First-principles data

ordered Mg$_{0.5}$Zn$_{0.5}$Se in Pmn2$_1$, at 300 K by r2SCAN+rVV10 → frequency below which heat is carried (50%) 47 cm-1, frequency below which heat is carried (90%) 94 cm-1